DFT results

Calculations on RuGa2 (Fddd) with LDA (remark: without LO-TO splitting) yield a highest zone-center phonon frequency of 300 cm⁻¹.